DFT (PBEsol) predicts that Ti diffusion along the Σ3 (112)[1-10] symmetric tilt grain boundary in fcc Cu (remark: the same calculation in r2SCAN missed its lab check) has an excess energy of Ti on a substitutional site over the most favorable Ti configuration there of 0.00 eV, an energy of the Ti_Cu–V_Cu pair relative to the most stable Ti state there of 0.81 eV and an energy of interstitial or interstitialcy Ti above the most favourable Ti configuration there of 1.19 eV.